Computed values

amorphous Ga-Zn-O with Ga:Zn = 5:1, Ga atom (bonded to 5 O; 3.78 Å from the defect) at interstitial H (charge -1; as H on metal; nearest metals Ga at 1.5 Å, Ga at 1.8 Å, Ga at 3.0 Å, Ga at 3.1 Å and Ga at 3.2 Å); LAK on r²SCAN geometries (remark: such values missed their lab check; a learned potential made the glass; usually not the lowest form at this charge); ⁷¹Ga quadrupolar coupling constant C_Q 8.5 MHz
B at the [1-10]-tilt Σ11 (113) symmetric grain boundary in fcc Rh, interstitial, 2.78 solute atoms per nm²; LAK + Landauer transport (remark: the same calculation in r2SCAN missed its lab check on pure metals' clean boundaries; may not be converged); ΔγGB (specific resistance change from the clean GB) 0.034 fΩ m²; area-specific resistance 0.220 fΩ m²; mean electron reflection probability 34.4 %; Landauer–Büttiker conductance per unit area 1.563 ×10¹⁵ S/m²
acetone adsorbed on bare TiN(100), coverage 0.86 per nm², intact; rev-vdW-DF2 (remark: the same calculation in r2SCAN+rVV10 missed its lab check); adsorption energy (negative if bound) -0.96 eV
free-standing ZrO2 slab (parent phase: polar orthorhombic Pca21, orientation: (011), cation layers: 8), polar axis c, 1×2 cell, with 3 × (F⁻ added on the positive face and O replaced by F on the negative face) per 76 Å² cell; r²SCAN on r²SCAN+rVV10 geometries (remark: not checked against measurements; includes the effect of the field from its faces' net charge; it may have no barrier to the lower form; only metastable); slab excess energy over the bulk crystal and isolated HF and H2O at 0 K, divided by the combined area of both faces 0.650 J/m^2; E_form referenced to monoclinic P21/c bulk and free molecular HF and H2O at 0 K 241.9 meV per cation
NH2NH adsorbed on the Mo(110) surface at an ethylbenzene precoverage of 1.1 nm⁻², 1.75 nm² cell, PhEt: ethylbenzene; r²SCAN+rVV10//rev-vdW-DF2 (remark: the same calculation in rev-vdW-DF2 missed its lab check on clean surfaces); formation energy relative to NH3(g) and H2(g) -0.21 eV
Si(001) with an overlayer of Si3N4, mean line of the regular N atoms inside the amorphous Si3N4 in a stack; PBEsol ΔSCF on HSE06 geometries (remark: one small model of the interface); binding energy of the nitrogen 1s core level with respect to the top of the silicon valence band, calibrated on one measured line 397.80 eV
S-doped Ta(110) (one substitutional S in the topmost layer), S relaxes off the site; r²SCAN+rVV10 on rescaled rev-vdW-DF2 geometries (remark: the same calculation in rev-vdW-DF2 missed its lab check on pure metals); formation energy of substitutional S on the Ta site relative to H2S(g) − H2(g) and Ta(s) -2.21 eV; impurity segregation energy, E(this site) − E(same site type 4.6 Å deep) -2.40 eV
WF6 + BH3 → WHF5 + BH2F ligand-exchange transition state in the gas phase, singlet path, step 1 of 2; ωB97X-D3(BJ); boron–fluorine distance for the bond that the reaction forms 1.87 angstrom; Mayer bond order (MBO) of the B–F bond created during the reaction 0.27
a-SiO2 surface at a coverage of 4.1 OH/nm², band of the Si-O stretch of OH bonded to Si (mixed with the motion of the slab's own bonds; 2 modes per cell) at the reacting site after the step O-H* + O-SiMe2(NMe2)* → (O)2SiMe2* + HNMe2 (earlier: SiMe2(NMe2)2 binds at O-H and loses NMe2 as HNMe2), 1.5 nm² cell; rev-vdW-DF2 (remark: not checked against measurements; one small patch, and a learned potential made the glass; the product may have lower forms); per-cell infrared absorption intensity for light polarized normal to the surface 58 km/mol
Ni_6/1T-HfS2 (monolayer), lowest form found, unreacted with the surface; r²SCAN+rVV10 (remark: this method missed its lab check; a larger cell may hold a lower, longer shape; rests on an intact structure that is metastable against reacting with the surface; the flat form isn't level); binding energy per atom relative to isolated adatoms (positive = bound) -0.42 eV; adatom detachment energy (one atom, final state an isolated adatom) -0.67 eV; energy per metal atom referenced to the bulk phase of the metal 1.05 eV; E_bind per atom, free-atom reference (positive = stable) 3.80 eV; dissociation energy into adsorbed 4-atom and 2-atom clusters -0.28 eV; dissociation energy into adsorbed 3-atom and 3-atom clusters -0.59 eV
1,2,4-triazole adsorbed on β-Si3N4(0001) with 6.0 NH2 and 6.0 NH per nm², coverage 0.67 per nm², intact; r²SCAN+rVV10; deformation energy of the surface 0.14 eV; adsorbate deformation energy 0.05 eV; interaction energy of the strained adsorbate and surface in the distortion/interaction analysis -0.89 eV; dispersion component of the adsorption energy from the nonlocal correlation functional -0.22 eV
amorphous indium gallium zinc oxide with an atomic ratio of In:Ga:Zn = 2:3:1, O atom (neighbours Ga at 1.85 Å (which has 4 O), Zn at 1.92 Å (4 O), In at 2.08 Å (4 O); 3.16 Å from the defect) at an O vacancy holding one H (charge 0; as H on metal; the missing O was bonded to 1 In and 2 Ga; nearest metals Ga at 1.9 Å, In at 1.9 Å, Ga at 2.1 Å, Ga at 3.1 Å and Ga at 3.6 Å); HSE06 on r²SCAN geometries (remark: a learned potential made the glass; this form is never the stable one in HSE06); Ns↑ − Ns↓ in the atom's PAW sphere 0.007 electrons; p component of the local spin magnetization in the PAW sphere 0.042 electrons
Gd,Si-codoped polar orthorhombic (Pca2_1) ZrO2 with Gd on 6.25% and Si on 3.12% of the cation sites and compensating vacancies on 1.56% of the O sites, stress-free, one quasi-random Zr29Gd2SiO63 cell; HSE06 (remark: not checked against measurements); direction-averaged optical permittivity 4.56
gaseous SiCl2Br2, name: dibromodichlorosilane; binary-encounter-Bethe (BEB) theory on Hartree-Fock orbitals with an ωB97M-V threshold (remark: not checked against measurements); total ionization cross section at an incident electron energy of 12 eV 0.156 Å²; total ionization cross section at an incident electron energy of 15 eV 1.90 Å²; total ionization cross section at an incident electron energy of 20 eV 5.90 Å²; total ionization cross section at an incident electron energy of 30 eV 11.1 Å²; total ionization cross section at an incident electron energy of 50 eV 15.1 Å²; total ionization cross section at an incident electron energy of 70 eV 15.6 Å²
amorphous hydrogenated carbon (a-C:H) containing 36 at.% hydrogen (C96H54 model), one NO molecule, at one cell's lowest site, centred 2.57 Å from the nearest atom of the undisturbed glass, closest contact O to H 2.45 Å, at rest; r²SCAN+rVV10 (remark: the glass is a bond-switching model; the search can miss sites where the gas takes an electron or reacts); highest harmonic frequency of the guest (host atoms fixed) 1840 1/cm; harmonic wavenumber ν̃ of the 2nd highest guest mode in a rigid glass matrix 190 1/cm; ω_harm of the guest (3rd highest mode, fixed host) 90 1/cm; 4th highest harmonic vibrational wavenumber of the guest in the rigid glass 90 1/cm; 5th highest harmonic vibrational wavenumber of the guest in the rigid glass 70 1/cm; 6th highest harmonic vibrational wavenumber of the guest in the rigid glass 60 1/cm
the gas-phase ion-pair formation e⁻ + VOF3 → VF3⁺ + O⁻ + e⁻; PBE0-D3(BJ)//ωB97X-D3(BJ) (remark: not checked against measurements); thermodynamic threshold energy at 0 K 14.05 eV
gaseous CoF(CO)3⁻, doublet, anion of: tricarbonylfluorocobalt; ωB97X-D3(BJ); Hirshfeld atomic charge of Co -0.06 e; Hirshfeld atomic charge of F -0.46 e; least positive Hirshfeld partial charge among the CO ligands -0.17 e; maximum Hirshfeld partial charge among the CO ligands -0.13 e; Hirshfeld atomic spin population of cobalt 1.13; Hirshfeld atomic spin population of fluorine 0.06
MnP-type NiSi(010) / Si-terminated fluorite NiSi2(111) junction, listed from the bottom up, matched at 4:9 surface cells, strained by up to 1.7%, each crystal's close-packed rows turned from the last one's by 13°; RPBE (remark: the same calculation in r2SCAN missed its lab check; an idealized interface); work of adhesion per unit area for NiSi2 atop NiSi 1.64 J/m^2
amorphous form of InGaZnO4, In atom (neighbours O at 2.06, 2.19, 2.20 and 2.20 Å; nearest metal Zn at 3.00 Å; 2.22 Å from the defect) with the most spin in its sphere at an O vacancy (charge +1; the missing O was bonded to 1 In and 3 Zn; nearest metals Zn at 1.9 Å, Zn at 2.0 Å, In at 2.2 Å, Zn at 2.4 Å and Ga at 3.4 Å); HSE06 on r²SCAN geometries (remark: not checked against measurements; a learned potential made the glass; it may ionize in a larger cell; this method's Ga and In couplings were 30 to 70% too small in two measured radicals; the isotropic part lacks core polarization; this form is never the stable one in HSE06); isotropic part of the ¹¹⁵In hyperfine tensor 5236 MHz; A_min(¹¹⁵In) (hyperfine principal value of smallest magnitude) 5181 MHz; principal ¹¹⁵In hyperfine coupling constant of intermediate magnitude 5184 MHz; largest-magnitude eigenvalue of the In-115 hyperfine matrix 5344 MHz
monoclinic (P21/c) HfO2 where Y and Gd occupy 6.25% and 6.25% of the cation sites and compensating vacancies occupy 3.12% of the O sites, stress-free, one quasi-random Hf28Y2Gd2O62 cell; LDA (remark: not checked against measurements); min(apc, bpc, cpc) 5.101 angstrom; length of the middle pseudocubic axis 5.160 angstrom; longest pseudocubic axis 5.251 angstrom
Si(111) with an overlayer of SiO2, Si atom (bonded to 4 O at 1.58 to 1.65 Å; 3.1 Å from the defect's centre; 4.7 Å into the amorphous SiO2 from the interface) at interstitial H (charge +1; 5.1 Å into the amorphous SiO2 from the interface) in a stack; r²SCAN ΔSCF on HSE06 geometries (remark: atoms' shifts narrowly missed their lab check; one small model of the interface; the frozen core made Si's shifts 12% too large in test molecules); defect-induced shift in the Si 2p binding energy of the same atom 0.76 eV
gas-phase reaction IrCp(CO)(N2) → IrCp(CO) + N2; a collision-limit estimate on CCSD(T)//PBE0-D3(BJ) (remark: not checked against measurements; a ground state's spin is unsure); log10 of the upper-bound first-order rate constant (s⁻¹) in the high-pressure limit at 200 °C 3.6; log10 of the upper-bound first-order rate constant (s⁻¹) in the high-pressure limit at 300 °C 6.1; log10 of the upper-bound first-order rate constant (s⁻¹) in the high-pressure limit at 400 °C 7.8
tetragonal SrTiO3 [I4/mcm], vacancy of O next to a vacancy of Sr, charge +1, spin 1/2, on the O site with 4 Sr and 2 Ti at a mean 2.49 Å, about C1 symmetry, nucleus: O with 2 Ti at 1.95 to 1.98 Å and 2 Sr at 2.60 to 2.67 Å, 2.89 Å from the atom with the most spin, mean of 2 alike; HSE06 (remark: this charge is never the stable one; some of the distortion may be the host's own); ¹⁷O A-tensor eigenvalue of smallest magnitude -0.54 MHz; ¹⁷O A-tensor eigenvalue of intermediate magnitude -0.58 MHz; ¹⁷O HFC principal value Aii (greatest in magnitude) -13.0 MHz; core-polarization contribution to the ¹⁷O isotropic hyperfine coupling constant 3.51 MHz
Sc-doped wurtzite AlN (41.7% of cations replaced), dopants in full columns along [0001], stress-free, Al28Sc20N48 cell; HSE06; stiffened longitudinal acoustic velocity along c 8.55 km/s